compound & space group & case & functional & remark & result \\
\hline
CuPt$_2$Y & P4/mmm & Y$_{Cu}$ (q = 0), 32-site supercell & r2SCAN & doubtful & electronic DOS in a window of about ±0.4 eV centered on the Fermi energy 0.249 states/eV per atom \\
InAlAu$_{10}$Mn$_2$ & I4/mmm & - & PBEsol & - & net magnetic moment μ 0.61 Bohr magnetons per atom \\